1. orthorhombic ordered MgSe₀.₁₂₅Te₀.₈₇₅ [Fmm2], +1.5% (100) biaxial strain, out-of-plane dimension fixed: DFT-PBEsol orientationally averaged effective hole mass (harmonic average) 0.724 m₀, E_strain 3.694 meV per atom, average in-plane stress (σ_xx + σ_yy)/2 (tensile > 0) 1.210 GPa
2. Al4GeSb2Se [I-42m]: DFT-PBEsol Debye characteristic temperature from elastic data 304.0 K
3. monoclinic ZrTeSe₂ [Pm]: MACE-MPA-0 (machine-learned potential) (remark: doubtful: it includes the strain energy of another functional's geometry) formation energy from the elements -0.92 eV atom⁻¹
4. CuFeBr2I2 [P1]: hybrid DFT (HSE06) (remark: doubtful) m_e* 7.08 m₀
5. trigonal VWS₃Se [P3m1]: DFT-PBEsol total magnetic moment per atom 0.13 μB/atom
6. tetragonal Rb₂GeBr₂I₂ [I4/mmm], -2% (001) biaxial strain: DFT (r2SCAN) cell volume per atom 38.3 A^3/atom
7. monoclinic Zn₂HgO₃ [C2/m]: DFT (r2SCAN) N(E) within ~0.4 eV of E_F 0.145 states/eV per atom
8. rhombohedral In₅N₃Sb₂ [R3m]: DFT (r2SCAN) density 6.685 g/cm^3, mean nearest-neighbour distance 2.412 Å, lattice parameter a 3.450 Å, length of lattice vector c 62.14 Å, average Sb-site bond length (4 nearest neighbors) 3.307 Å